{"compound": "molybdenum disilicide (MoSi2)", "space_group": "No. 139", "system": "off-center H on Mo's site", "method": "DFT (PBEsol)", "remark": "not checked against measurements", "formation energy relative to that of H's most stable site (extreme Mo-rich limit, where a native defect costs no energy) [eV]": 6.03, "formation energy relative to that of H's most stable site (extreme Si-rich limit, where a native defect costs no energy) [eV]": 0.00, "formation energy relative to that of H's most stable site (chemical potentials midway between their two extremes) [eV]": 2.35}